Simulation summary

bare monoclinic HfO2(-111), O atom (bonded to C) of intact adsorbed CO, coverage 0.76 per nm² / r²SCAN on r²SCAN+rVV10 geometries / initial-state Bader charge of O (no core hole): -1.11 e